Q: What does transition-state theory on rev-vdW-DF2//r²SCAN+rVV10 give for the reaction C6H4N3* + H2O → benzotriazole + OH* at a full inhibitor layer of benzotriazole (bound by benzotriazole + OH* → C6H4N3* + H2O; 4.2 per nm²) on amorphous HfO₂ with 6.7×10¹⁴ OH/cm² (1.19 nm² surface unit cell, gas-phase pressure of 10 Pa) (remark: r2SCAN+rVV10 missed its lab check on layers' densities and losses; one patch of a glass that a learned potential made)?
A: The Arrhenius activation energy of the reaction from the adsorbed state (250 °C) is 0.11 eV, the log10 of the rate constant of the reaction from the adsorbed state in s⁻¹ (250 °C) is 11.3, the Arrhenius activation energy of desorption of the gaseous product (250 °C) is 0.84 eV, the log10 of the rate constant of desorption of the gaseous product in s⁻¹ (250 °C) is 10.6 and the log10 of the reaction probability per collision (250 °C) is -0.3.